{"compound": "t-Hf₀.₅Zr₀.₅O₂ (100) slab in vacuum (P42/nmc, 8 cation layers)", "system": "indexed on a 3.6 × 3.6 × 5.2 Å cell, Hf and Zr in alternate planes, with 1 × (3 O replaced by 2 N) on each face per 37 Å² cell", "method": "one-shot HSE06 on r2SCAN+rVV10 orbitals and geometries", "remark": "not checked against measurements; it may have no barrier to the lower form; only metastable; the k-mesh can miss a band edge", "electron affinity from the bulk band edge for the surface with the higher vacuum level [eV]": 1.14, "electron affinity from the bulk CBM at the surface with the lower vacuum level [eV]": 0.92}
{"compound": "freestanding HfO₂ membrane with (101) faces and 8 cation layers, derived from the polar oIII polymorph (Pca2_1)", "system": "polar axis c, with 3 HF taken up on each face per 36 Å² cell", "method": "r2SCAN+rVV10", "remark": "not checked against measurements; it may have no barrier to the lower form; sensitive to the arrangement of H; only metastable; the k-mesh can miss a band edge", "electron affinity (EA) based on the bulk conduction band edge, on the face with positive polarisation charge [eV]": 0.99}